| compound | symmetry | case | method | remark | surface energy [J/m2] |
|---|---|---|---|---|---|
| NiScSn | F4̄3m | (110) face, 6.5 Å thick film | r2SCAN | - | 1.5 |
| Ag2F5 | C2/c | (110) surface, 9.6 Å film | HSEsol | doubtful: it includes the strain energy of another functional's geometry | -0.1 |